First-principles data

According to HSE12s, tetragonal Co<sub>2</sub>WSi<sub>2</sub>(100) (I4/mmm, tetragonal) (3.5 Å thin film) has a net moment of 1.0 μB per atom.
At the DFT-HSE06 level, alpha-copper(II) orthovanadate (P-1, triclinic) shows a net moment of 0.2 μB per atom.
At the DFT (LDA) level, the (010) surface of U2CrN3 (Immm) (7.4 Å film) shows a net moment of 0.5 μB per atom.
According to DFT-HSE06, tetragonal CoPt<sub>2</sub>(001) (I4<sub>1</sub>/amd, tetragonal) (11.4 Å thin film) has a net moment of 0.9 μB per atom.
At the DFT (LDA) level, monoclinic Mn<sub>2</sub>Pt<sub>2</sub>Ni<sub>7</sub> (C2/m, monoclinic) shows a net moment of 1.0 μB per atom.
At the DFT-r2SCAN level, hexagonal TiCrAs(10-10) (P-62m, hexagonal) (17.0 Å thin film) (remark: doubtful) shows a net moment of 0.6 μB per atom.
At the BLYP level, the (101) surface of Cr5Al (P4/mmm) (10.9 Å film) (remark: doubtful) shows a net moment of 0.8 μB per atom.
According to DFT-r2SCAN, triclinic MnIr<sub>2</sub>Ni<sub>6</sub> (P-1, triclinic) (remark: not the ground state) has a net moment of 1.0 μB per atom.
At the DFT-r2SCAN level, RuCrO4 (Cmmm) (remark: doubtful) shows a net moment of 0.3 μB per atom.
At the rVV10+SOC level, orthorhombic Fe<sub>2</sub>Pt<sub>3</sub>Al(010) (Cmmm, orthorhombic) (5.8 Å thin film) shows a net moment of 1.1 μB per atom.
At the DFT-r2SCAN level, cubic HfCrFeAl(110) (F-43m, cubic) (8.6 Å thin film) (remark: doubtful) shows a net moment of 1.0 μB per atom.
According to PBEsol+SOC, monoclinic Pt<sub>6</sub>Ni<sub>5</sub>Al(100) (C2/m, monoclinic) (6.5 Å thin film) has a net moment of 0.4 μB per atom.
At the optB88-vdW level, rhombohedral RbCrSe<sub>2</sub>(11-20) (R-3m, rhombohedral) (7.6 Å thin film) shows a net moment of 0.8 μB per atom.
At the DFT-HSE06 level, the (100) tetragonal Pb2HfRuO6 surface (#87) (8.5-Å-thick slab) shows a net moment of 0.2 μB per atom.
According to DFT-r2SCAN, tetragonal Mn<sub>2</sub>GeSe<sub>4</sub> (I-42m, tetragonal) (remark: not the ground state) has a net moment of 1.4 μB per atom.
At the DFT-HSE06 level, tetragonal MgSc<sub>3</sub>Fe<sub>2</sub>(110) (P4/mmm, tetragonal) (11.0 Å thin film) shows a net moment of 0.6 μB per atom.
According to HLE17, the (11-20) surface of FrRuF6 (R-3m) (12.2 Å film) has a net moment of 0.4 μB per atom.
At the PBEsol+SOC level, the (100) surface of PuOs2Si2 (I4/mmm) (4.1 Å film) (remark: doubtful) shows a net moment of 0.8 μB per atom.
According to BEEF-vdW, orthorhombic TiV<sub>2</sub>Mn(100) (Immm, orthorhombic) (8.8 Å thin film) has a net moment of 0.3 μB per atom.
At the DFT-PBEsol level, hcp nickel(11-20) (P6<sub>3</sub>/mmc, hexagonal) (4.9 Å thin film) shows a net moment of 0.7 μB per atom.
According to MGGAC, the (1 1 1) facet of cubic cesium hexabromouranate(IV) (Fm-3m) (6.4-Å-thick slab) has a net moment of 0.2 μB per atom.
According to DFT-r2SCAN, orthorhombic MnFe<sub>2</sub>Ni<sub>3</sub>(110) (Amm2, orthorhombic) (6.1 Å thin film) has a net moment of 2.1 μB per atom.
According to r²SCAN+rVV10, hexagonal MnPdNi (P-6m2, hexagonal) has a net moment of 1.6 μB per atom.
At the DFT-PBEsol level, trigonal TiVN(11-20) (P3m1, trigonal) (7.2 Å thin film) shows a net moment of 0.1 μB per atom.